Rh5 Sn1 (No. 65), neutral Rh vacancy (site 1 of 3), in the rhodium-rich limit, using a cell of 36 atoms by HSE06 (remark: doubtful: it includes the strain energy of another functional's geometry) => formation energy 1.51 eV
C3 Si2 Ta1 (No. 8) by HISS+SOC => density of states within about 0.4 eV of the Fermi level 0.194 states/eV per atom